DFT results

r2SCAN on r2SCAN+rVV10 geometries run on bare Si(100), with buckled dimers (p(2×2)), C atom (bonded to 2 H, N and C) of intact adsorbed EtNH2, coverage 0.85 per nm² finished: ground-state partial charge on C from Bader analysis = 0.26 e, C Bader charge (core-hole state, incl. hole charge) = -0.78 e, extra electrons in the adsorbate's Bader volumes with the core hole relative to the ground state (overestimate of charge transfer) = 0.20
r2SCAN on r2SCAN+rVV10 geometries run on bare amorphous Al2O3, C atom (bonded to 2 C and N) of intact adsorbed aniline, coverage 0.90 per nm² (remark: one small patch, and a learned potential made the glass) finished: ground-state partial charge on C from Bader analysis = 0.17 e, C Bader charge (core-hole state, incl. hole charge) = -0.89 e, extra electrons in the adsorbate's Bader volumes with the core hole relative to the ground state (overestimate of charge transfer) = 0.11
r2SCAN on r2SCAN+rVV10 geometries run on clean β-Si3N4(0001) surface, C atom (bonded to H and 2 C, and to Si of the surface) of intact adsorbed Ru(EtCp)2, adsorption density 0.67 nm⁻² (remark: the surface is metastable, as it has a lower form; partly dissociated, with a bond stretched by over 18%) finished: ground-state partial charge on C from Bader analysis = -0.65 e, C Bader charge (core-hole state, incl. hole charge) = -1.35 e, extra electrons in the adsorbate's Bader volumes with the core hole relative to the ground state (overestimate of charge transfer) = 0.34
r2SCAN on r2SCAN+rVV10 geometries run on α-cristobalite-type SiO2(101) with a surface OCH3 concentration of 4.9 × 10¹⁸ m⁻², C atom (in CH3; bonded to 3 H, and to C of the surface) of reacted InMe3 (split into C2H6In (on O) and C2H6 (with CH3 from the slab, with no bond to the surface)), adsorption density 0.61 nm⁻² (remark: other products may be lower) finished: ground-state partial charge on C from Bader analysis = -0.05 e, C Bader charge (core-hole state, incl. hole charge) = -1.13 e, extra electrons in the adsorbate's Bader volumes with the core hole relative to the ground state (overestimate of charge transfer) = 0.63
r2SCAN on r2SCAN+rVV10 geometries run on clean Mo(110) surface, C atom (bonded to H and 2 C, and to 3 Mo of the surface; one of 2 alike) of intact adsorbed NiCp2, adsorption density 0.89 nm⁻² (remark: partly dissociated, with a bond stretched by over 18%; at best metastable, as a reacted form is lower) finished: ground-state partial charge on C from Bader analysis = -0.35 e, C Bader charge (core-hole state, incl. hole charge) = -1.19 e, extra electrons in the adsorbate's Bader volumes with the core hole relative to the ground state (overestimate of charge transfer) = 0.83
r2SCAN on r2SCAN+rVV10 geometries run on bare Cu(111), C atom (bonded to 3 H and N; one of 8 alike) of intact adsorbed Zr(NMe2)4, coverage 0.67 per nm² finished: ground-state partial charge on C from Bader analysis = 0.34 e, C Bader charge (core-hole state, incl. hole charge) = -0.78 e, extra electrons in the adsorbate's Bader volumes with the core hole relative to the ground state (overestimate of charge transfer) = 0.44, highest minus lowest initial-state C 1s core-level shift (CLS) among like atoms = 0.39 eV
r2SCAN meta-GGA run on 4H-SiC [P63mc, #186], oxygen–scandium defect pair (O_i–Sc_Si), 4H polytype, charge -1, on the Si site with 4 C at 1.88 to 1.89 Å and the C site with 4 Si at 1.89 Å, atom: C with 1 O at 1.41 Å, 2 Si at 1.79 Å and 1 Sc at 2.16 Å, 1.4 Å from the defect finished: ground-state q_Bader(C) = -1.35 e, Bader charge difference Δq of C (defective minus pristine crystal) = 1.38 e
r2SCAN meta-GGA run on baddeleyite-type HfO2, lanthanum–carbon defect pair (LaHf–CO), charge +3, on the O site with 3 Hf at 2.04 to 2.14 Å, atom: C with 2 O at 1.30 to 1.33 Å and 2 Hf at 2.38 to 2.65 Å, part of the defect finished: ground-state q_Bader(C) = 1.14 e
r2SCAN on r2SCAN+rVV10 geometries run on Ru(0001), with a full layer of H in fcc hollows, C atom (in a molecule with no bond to the surface; bonded to N and 2 C; C-N 1.36 Å, C-C 1.40 to 1.41 Å) of intact adsorbed benzotriazole, coverage 0.99 per nm² (remark: a charge-transfer final state, so the main line may lie higher) finished: C Bader charge (core-hole state, incl. hole charge) = -0.80 e, extra electrons in the adsorbate's Bader volumes with the core hole relative to the ground state (overestimate of charge transfer) = 0.43
r2SCAN on r2SCAN+rVV10 geometries run on OH-terminated m-ZrO2(-111) (4.5 bridging OH nm⁻²), C atom (bonded to 3 H and C; one of 3 alike) of intact adsorbed dicobalt hexacarbonyl tert-butylacetylene, adsorption density 0.75 nm⁻² (remark: at best metastable, as a reacted form is lower; less sure, as electrons probably drifted into a level that the hole pulls down) finished: C Bader charge (core-hole state, incl. hole charge) = -1.11 e, extra electrons in the adsorbate's Bader volumes with the core hole relative to the ground state (overestimate of charge transfer) = 0.07
r2SCAN on r2SCAN+rVV10 geometries run on AlN(0001) with a 3:4 ratio of adsorbed F to top-layer Al, C atom (bonded to 3 H and C) of intact adsorbed EtOH, adsorption density 1.00 nm⁻² (remark: the slab has an unscreened polarization field; a bond of the surface opens) finished: ground-state partial charge on C from Bader analysis = -0.01 e, C Bader charge (core-hole state, incl. hole charge) = -1.12 e, extra electrons in the adsorbate's Bader volumes with the core hole relative to the ground state (overestimate of charge transfer) = 0.08
r2SCAN on r2SCAN+rVV10 geometries run on clean TiN(100) surface, C atom (in C11H10Co2O5; bonded to 2 C and 2 Co) of the adsorbed product of the step CCTBA → CO* + C11H10Co2O5* (CCTBA dissociates at its Co-C bond), adsorption density 0.86 nm⁻² (remark: the product may have lower forms; a charge-transfer final state, so the main line may lie higher) finished: C Bader charge (core-hole state, incl. hole charge) = -1.24 e, extra electrons in the adsorbate's Bader volumes with the core hole relative to the ground state (overestimate of charge transfer) = 0.75